Simulation summary

formula	space group	case	theory	mean atomic volume [Å³ per atom]
GaInO4Zn	R3m, no. 160	(0001) biaxial strain, ε = +1.5%	PBE	12.3